Calculated properties

- Mo (molybdenum) [Im-3m], S randomly substituted for Mo, 3.0 for every 100 atomic sites of the perfect crystal: PBEsol d<sub>min</sub>(S–S) 3.19 Å, closest S···Mo contact 2.42 Å, d<sub>min</sub>(Mo–Mo) 2.64 Å